[transition-state theory on optB88-vdW//r2SCAN+rVV10 (no better than guessing on published processes)] bare Cu(111) surface versus a methylated amorphous SiO2 surface used to model SiOCH, with 2.8 Si-CH3 and 1.4 OH per nm², initial uptake of RuO4 after the inhibitor butanoic acid (100 Pa; a layer with a one-molecule gap in each cell wherever it stays, which leaves SiOCH with none), precursor at 10 Pa (remark: r2SCAN+rVV10 missed its lab check on sticking probabilities; first steps on ideal surfaces, not a film's selectivity; one patch of a glass that a learned potential made; the slab may have a lower form; this approach missed its lab check on selectivity; uptake on Cu(111) is rough; uptake on SiOCH may be too low): base-10 logarithm of the uptake rate on Cu(111) relative to SiOCH at 150 °C = 12.0, base-10 logarithm of the uptake rate on Cu(111) relative to SiOCH at 250 °C = 10.5, base-10 logarithm of the uptake rate on Cu(111) relative to SiOCH at 350 °C = 9.3